{"formula": "ordered Ba0.25Ca0.75ZnSn", "sg": "Cm, monoclinic", "xc": "BEEF-vdW", "remark": "doubtful: it includes the strain energy of another functional's geometry", "formation energy from the elements [eV per atom]": -0.5}
{"formula": "Bi2AuLa", "sg": "P4/nmm, tetragonal", "case": "Ag-for-Au substitution (Ag_Au), site fraction 1/8", "xc": "PET-OMat-S (machine-learned potential)", "substitution energy [eV]": 0.2}
{"formula": "Bi2In2Ca", "sg": "P63/mmc, hexagonal", "xc": "DFT-PBEsol", "formation energy from the elements [eV per atom]": -0.3}
{"formula": "MgGe2O5", "sg": "Pbam, orthorhombic", "xc": "r2SCAN+rVV10", "remark": "doubtful: it includes the strain energy of another functional's geometry", "formation energy from the elements [eV per atom]": -2.2}
{"formula": "Pt2La3Si4", "sg": "C2/m, monoclinic", "case": "neutral La vacancy (V_La) (site 1 of 2), 27-atom simulation cell", "xc": "DFT-r2SCAN", "density of states within about 0.4 eV of the Fermi energy [states/eV per atom]": 0.537}
{"formula": "LaLuO2", "sg": "R-3m, rhombohedral", "case": "neutral O vacancy (V_O), 28-atom supercell, elemental reference states", "xc": "DFT-HSE06", "remark": "doubtful: it includes the strain energy of another functional's geometry", "E_f [eV]": 6.3}
{"formula": "Nb2Pd", "sg": "I4/mcm", "xc": "MACE-MPA-0 (machine-learned potential)", "mean atomic volume [Å^3/atom]": 18}
{"formula": "TaCo2Ni", "case": "(0001) film, about 12 Å thick (on the ordered crystal's own axes)", "xc": "DFT-HSE06", "density of states within about 0.2 eV of the Fermi energy [states/eV per atom]": 0.227, "spin polarization near the Fermi level [%]": 6.20, "highest spin magnetic moment among all atomic sites [μ_B]": 1.482}
{"formula": "Ba2PbRuO6", "sg": "I4/m", "case": "neutral Pb-on-Ba antisite, 30-atom cell, from the pure elements", "xc": "DFT-PBEsol", "remark": "doubtful", "E_f [eV]": 4.0}
{"formula": "YCaS2", "sg": "P63/mmc, hexagonal", "xc": "SevenNet-0 (machine-learned potential)", "Hill shear modulus [GPa]": 31.99, "Young's modulus (Voigt–Reuss–Hill average) [GPa]": 83.04, "c11 [GPa]": 103.7, "c12 [GPa]": 43.96, "c13 [GPa]": 50.34, "c33 [GPa]": 123.4}
{"formula": "Bi2HgSn2(001)", "sg": "P-1, triclinic", "case": "23.0 Å thin film", "xc": "DFT-r2SCAN", "vacuum work function [eV]": 4.1}
{"formula": "Ge4Si3C3", "sg": "Cm, monoclinic", "case": "neutral Ge vacancy (V_Ge) (next to 1 Ge and 3 Si), 30-atom supercell, elemental reference states", "xc": "MS2", "remark": "doubtful: it includes the strain energy of another functional's geometry", "E_f [eV]": -0.6}